Simulation summary

Crystal & Case & Method & Remark & Areal density of contacts from the film's Zn to the electrode's Al [per nm²] & Shortest length of contacts from the film's Zn to the electrode's Al [Å] & Mean length of contacts from the film's Zn to the electrode's Al [Å] \\
\hline
a shorted capacitor of wurtzite ZnO (0001) between IrAl(110) electrodes & 8 cation planes thick, CsCl-type IrAl strained to fit the film, abrupt single-domain model, at the interface that the polarization points toward & r2SCAN+rVV10 & not checked against measurements; the electrode is strained by up to 6.5%; an electrode reconstructed & 13.3 & 2.56 & 2.71 \\